According to PBE, In4Al2As5N (space group No. 8) has an average distance d_avg from N to the 2 nearest atoms of 1.910 angstrom and an average distance d_avg from As to the 2 nearest atoms of 2.560 angstrom.